PBEsol predicts that PtAg4 (space group Im-3m) has an E_form of 0.52 eV per atom.
r2SCAN gives AuInSn (space group Amm2) (-2% uniaxial strain along [001]) a density of electronic states g(E) within roughly 0.4 eV on either side of the Fermi level of 0.350 states/eV per atom, an elastic strain energy of 1.797 meV/atom and a longitudinal stress in uniaxial tension (+) or compression (−) of -0.915 GPa.
PBE+D4 gives MgCd3Zn2S6 (space group P3m1) (+1.5% uniaxial strain along [1-100]) a calculated direct band gap of 1.334 eV.
PET-MAD-S 1.6 (machine-learned potential) predicts that orthorhombic Ge5C3 (space group No. 25) has an E_form of 0.51 eV per atom.
PW91 predicts that LiCuSb (space group P63mc) has an E_form of -0.29 eV per atom.
PBEsol gives NdFeNi4 (space group P-6m2) a density of electronic states g(E) within roughly 0.2 eV on either side of the Fermi level of 3.108 states/eV per atom, a spin polarization near the Fermi level of 49.94 % and a largest local magnetic moment (spin contribution) of 2.821 μ_B.
PET-MAD-S 1.6+D3(BJ) (machine-learned potential) gives rhombohedral Sb2STe2 (space group No. 160) a cell volume per atom of 29.5 Å³ per atom.
PBE+D3(BJ) predicts that Al2TeSe (space group R3m) has a density ρ of 3.941 g cm⁻³, an average nearest-neighbor distance of 2.550 angstrom, a length of lattice vector a of 3.904 angstrom and an average Al-site bond length (4 nearest neighbors) of 2.565 angstrom.